First-principles data

Within r²SCAN, corundum-type thallic oxide is found to have an ε″ (interband, 3 eV) of 3.1 and an ε″ (interband, 5 eV) of 5.0.

Within r²SCAN, intermetallic YCu6Al5 [Fddd, no. 70] is found to have an ε″ (interband, 0.5 eV) of 67, an ε″ (interband, 0.75 eV) of 50, an ε″ (interband, 1 eV) of 43, an ε″ (interband, 1.25 eV) of 40, an ε″ (interband, 1.5 eV) of 32 and an ε″ (interband, 2 eV) of 25.